DFT results

According to r2SCAN on HSE06 geometries, Ga on Si's site next to interstitial O in 4H-SiC (P63mc) (4H polytype, charge 0, spin 1/2, on the quasi-cubic site of Si, about Cs symmetry, nucleus: C with 1 O at 1.35 Å and 2 Si at 1.81 Å, with the most spin) (remark: in a test radical the isotropic part was over 25% off the all-electron value) has an isotropic ¹³C hyperfine coupling constant of 131 MHz and a dipolar part of the ¹³C hyperfine interaction, (A∥ − A_iso)/2 of 69.0 MHz. At the DD-PBE0 on HSE06 geometries level, Co on C's site in C (Fd-3m) (charge 0, spin 1/2, about C2v symmetry, nucleus: C with 4 C at 1.53 to 1.55 Å, 3.84 Å from the atom with the most spin, mean of 4 alike) shows an isotropic ¹³C hyperfine coupling constant of 7.76 MHz, a dipolar part of the ¹³C hyperfine interaction, (A∥ − A_iso)/2 of 1.11 MHz and a local spin population from Voronoi analysis of 0.008 electrons.